Computed values

[PBEsol] trigonal tellurium, +1% biaxial strain in the (0001) plane: wavenumber of the lowest-lying optical phonon at the Brillouin zone centre (negative if imaginary) = 83.01 cm^-1
[MACE-MPA-0 (machine-learned potential)] Ga2AlP2Sb (P3m1), on the lattice of Ga2AlAs2Sb: wavenumber of the lowest-lying optical phonon at the Brillouin zone centre (negative if imaginary) = 54.29 cm^-1
[r²SCAN] cubic lanthanum aluminium oxide (Pm-3m), -1% biaxial strain in the (111) plane: wavenumber of the lowest-lying optical phonon at the Brillouin zone centre (negative if imaginary) = 157.2 cm^-1
[PET-OMat-S (machine-learned potential)] Pb4CdSe5 (I4/mmm): wavenumber of the lowest-lying optical phonon at the Brillouin zone centre (negative if imaginary) = -52.22 cm^-1
[PET-OMAD-S (machine-learned potential)] hcp elemental magnesium (P63/mmc), -2.4% biaxial strain in the (11-20) plane: wavenumber of the lowest-lying optical phonon at the Brillouin zone centre (negative if imaginary) = 121.1 cm^-1
[PET-OMat-S (machine-learned potential)] TaSnSi (P3212): wavenumber of the lowest-lying optical phonon at the Brillouin zone centre (negative if imaginary) = 82.72 cm^-1
[PET-OMat-S (machine-learned potential)] Mg4TiSiO8 (P3m1): wavenumber of the lowest-lying optical phonon at the Brillouin zone centre (negative if imaginary) = 124.4 cm^-1
[LDA] ordered GaTe0.5Se0.5 (R3m): wavenumber of the lowest-lying optical phonon at the Brillouin zone centre (negative if imaginary) = 51.72 cm^-1
[PET-OMat-S (machine-learned potential)] Cd3NiS4 (Amm2): wavenumber of the lowest-lying optical phonon at the Brillouin zone centre (negative if imaginary) = 39.82 cm^-1
[PET-OMat-S (machine-learned potential)] InAlAsSb (Pmm2): wavenumber of the lowest-lying optical phonon at the Brillouin zone centre (negative if imaginary) = 58.51 cm^-1
[PBEsol] Zr3NbN4 (Cmmm), +1.12% shear strain between [001] and [010]: wavenumber of the lowest-lying optical phonon at the Brillouin zone centre (negative if imaginary) = 138.6 cm^-1
[PET-OMat-S (machine-learned potential)] ZrTi2N3 (P-3m1), at 2.5 GPa: wavenumber of the lowest-lying optical phonon at the Brillouin zone centre (negative if imaginary) = 148.2 cm^-1
[rigid-ion Morse (force field)] Sc2GeSnO7 (Cm) (remark: doubtful: it relaxed to a cell whose proportions differ from the given one's by over 8%): wavenumber of the lowest-lying optical phonon at the Brillouin zone centre (negative if imaginary) = -71.34 cm^-1
[PET-OMat-S (machine-learned potential)] Mg2PbSbBr3 (P4/mmm): wavenumber of the lowest-lying optical phonon at the Brillouin zone centre (negative if imaginary) = -118.7 cm^-1
[PET-OMAD-S (machine-learned potential)] InScNAs (P3m1): wavenumber of the lowest-lying optical phonon at the Brillouin zone centre (negative if imaginary) = 70.54 cm^-1
[MACE-MPA-0 (machine-learned potential)] Ni2AgSn (F-43m): wavenumber of the lowest-lying optical phonon at the Brillouin zone centre (negative if imaginary) = 106.0 cm^-1
[MACE-MPA-0 (machine-learned potential)] FeNiC2O6 (R-3) (remark: not the ground state): wavenumber of the lowest-lying optical phonon at the Brillouin zone centre (negative if imaginary) = 165.9 cm^-1
[PBE+D3(BJ)] 2H β-gallium monoselenide, +2.4% biaxial strain in the (0001) plane, other dimensions held: wavenumber of the lowest-lying optical phonon at the Brillouin zone centre (negative if imaginary) = 10.97 cm^-1
[SevenNet-0 (machine-learned potential)] RhCoAl2 (Fm-3m): wavenumber of the lowest-lying optical phonon at the Brillouin zone centre (negative if imaginary) = 132.8 cm^-1
[r²SCAN] ordered Sc0.5In0.5N (P4/mmm), +1.2% uniaxial strain along [110]: wavenumber of the lowest-lying optical phonon at the Brillouin zone centre (negative if imaginary) = 149.7 cm^-1
[PBEsol] Al2InGa3As6 (P31m), +1.6% biaxial strain in the (0001) plane: wavenumber of the lowest-lying optical phonon at the Brillouin zone centre (negative if imaginary) = 52.78 cm^-1
[WC] Na2PO8F (P3): wavenumber of the lowest-lying optical phonon at the Brillouin zone centre (negative if imaginary) = -137.1 cm^-1
[MACE-MPA-0 (machine-learned potential)] NbWMoSi6 (Imm2): wavenumber of the lowest-lying optical phonon at the Brillouin zone centre (negative if imaginary) = 130.3 cm^-1
[PET-OMat-S (machine-learned potential)] TaRuO4 (Cmmm): wavenumber of the lowest-lying optical phonon at the Brillouin zone centre (negative if imaginary) = 36.60 cm^-1